First-principles data

* PtAl4Ge (space group P4/mmm): r²SCAN average volume per atom 18 Å³/atom